Simulation summary

HSE06 hybrid DFT gives WIr2 (C2/m, monoclinic) a formation energy from the elements of -0.27 eV atom⁻¹.